{"compound": "MgCdSn2P4", "space_group": "I-4", "system": "Ag substituting for Cd, 1 in 4", "method": "PBEsol", "energy of substitution [eV]": 1.13}
{"compound": "B1 yttrium monoantimonide", "system": "Si-on-Sb substitution (Si_Sb), sublattice concentration 1/16", "method": "MACE-MPA-0 (machine-learned potential)", "energy of substitution [eV]": 1.37}
{"compound": "hexagonal cadmium(II) sulfide", "system": "Br-on-S substitution (Br_S), sublattice concentration 1/24", "method": "LDA", "remark": "doubtful: it includes the strain energy of another functional's geometry", "energy of substitution [eV]": 0.53}
{"compound": "ordered TaS₀.₅Se₁.₅", "space_group": "P3m1", "system": "As-on-Se substitution (As_Se) (site 3 of 3), sublattice concentration 1/12", "method": "PBE+D3(BJ)", "energy of substitution [eV]": 1.58}
{"compound": "Pt₃IrSi₄", "space_group": "Pm", "system": "Sb-on-Si substitution (Sb_Si) (site 4 of 4), sublattice concentration 1/16", "method": "PET-OMat-S (machine-learned potential)", "energy of substitution [eV]": 1.69}
{"compound": "ordered In₀.₅Al₀.₅As₀.₂₅Sb₀.₇₅", "space_group": "Pmm2", "system": "Cd-on-In substitution (Cd_In) (next to 2 As and 2 Sb), sublattice concentration 1/8", "method": "MACE-MPA-0+D3(BJ) (machine-learned potential)", "energy of substitution [eV]": 0.20}
{"compound": "WMg", "space_group": "Cmmm", "system": "Cd-on-Mg substitution (Cd_Mg), -1% biaxial strain in the (010) plane, 1/18 doping", "method": "PET-OMat-S (machine-learned potential)", "energy of substitution [eV]": 0.21}
{"compound": "ordered LiCl₀.₅Br₀.₅", "space_group": "P4/mmm", "system": "Mg-on-Li substitution (Mg_Li) (next to 2 Br and 4 Cl), sublattice concentration 1/16", "method": "SevenNet-0 (machine-learned potential)", "energy of substitution [eV]": 0.22}
{"compound": "NiPt₄Mo₂Si₅", "space_group": "Pm", "system": "Sb-on-Si substitution (Sb_Si) (site 5 of 5), sublattice concentration 1/10", "method": "AM05", "remark": "doubtful: it includes the strain energy of another functional's geometry", "energy of substitution [eV]": 1.06}
{"compound": "SiO₂ (silicon dioxide)", "space_group": "P1", "system": "P-on-O substitution (P_O) (site 1 of 8), sublattice concentration 1/16", "method": "LDA", "remark": "doubtful: it includes the strain energy of another functional's geometry", "energy of substitution [eV]": 5.95}
{"compound": "GaAl3B2N6", "space_group": "Cm", "system": "Pb substituting for Al (site 3 of 3), 1 in 9", "method": "PBE", "remark": "doubtful: it includes the strain energy of another functional's geometry", "energy of substitution [eV]": 7.27}
{"compound": "HgCu₂SiSe₄", "space_group": "I4̄", "system": "Ga-on-Si substitution (Ga_Si), sublattice concentration 1/4", "method": "PBE", "energy of substitution [eV]": -0.42}
{"compound": "γ-lithium metaaluminate", "system": "Sn-on-Al substitution (Sn_Al), sublattice concentration 1/8", "method": "LDA", "remark": "doubtful: it includes the strain energy of another functional's geometry", "energy of substitution [eV]": 5.95}
{"compound": "GeSi₅C₅Sn", "space_group": "P3m1", "system": "Ga-on-Si substitution (Ga_Si) (site 1 of 5), sublattice concentration 1/15", "method": "PET-OMat-S (machine-learned potential)", "energy of substitution [eV]": 0.52}
{"compound": "beta-Mn-type Al₂Mo₃C", "system": "N-on-C substitution (N_C), sublattice concentration 1/4", "method": "PBE", "remark": "doubtful: it includes the strain energy of another functional's geometry", "energy of substitution [eV]": -0.82}
{"compound": "half-Heusler yttrium platinum antimonide", "system": "Sn-on-Sb substitution (Sn_Sb), sublattice concentration 1/8", "method": "PET-OMat-S+D3(BJ) (machine-learned potential)", "energy of substitution [eV]": 0.34}
{"compound": "In₂Pt₈As", "space_group": "P4/mmm", "system": "Sn-on-In substitution (Sn_In), sublattice concentration 1/8", "method": "r2SCAN", "energy of substitution [eV]": 0.15}
{"compound": "ordered ZnSe₀.₂₅S₀.₇₅", "space_group": "P4̄3m", "system": "Fe-on-Zn substitution (Fe_Zn), sublattice concentration 1/16", "method": "PBEsol", "energy of substitution [eV]": 1.62}
{"compound": "ordered W₀.₇₅Mo₀.₂₅S₂", "space_group": "P6̄m2", "system": "vanadium-on-Mo substitution, sublattice concentration 1/4", "method": "rev-vdW-DF2", "remark": "doubtful: it includes the strain energy of another functional's geometry", "energy of substitution [eV]": -0.08}
{"compound": "Ag₂Mg₃Te₄", "space_group": "P4̄3m", "system": "Sb-on-Te substitution (Sb_Te), sublattice concentration 1/16", "method": "PBE+D3", "remark": "doubtful: it includes the strain energy of another functional's geometry", "energy of substitution [eV]": 1.78}
{"compound": "ordered Mg₀.₅Zn₀.₅O", "space_group": "R3̄m", "system": "Cl-on-O substitution (Cl_O), sublattice concentration 1/14", "method": "WC", "remark": "doubtful: it includes the strain energy of another functional's geometry", "energy of substitution [eV]": 5.06}
{"compound": "Zn₂Ag₃", "space_group": "R3̄m", "system": "Hg-on-Zn substitution (Hg_Zn), sublattice concentration 1/14", "method": "PBEsol", "remark": "doubtful: it includes the strain energy of another functional's geometry", "energy of substitution [eV]": 0.00}
{"compound": "Al₂Zr₅C₃", "space_group": "C2/m", "system": "N-on-C substitution (N_C) (site 2 of 2), sublattice concentration 1/9", "method": "r2SCAN", "remark": "doubtful: it includes the strain energy of another functional's geometry", "energy of substitution [eV]": -1.91}
{"compound": "andalusite (Al₂SiO₅)", "system": "Sn-on-Al substitution (Sn_Al) (5-fold site), sublattice concentration 1/8", "method": "PBE", "remark": "doubtful", "energy of substitution [eV]": 6.48}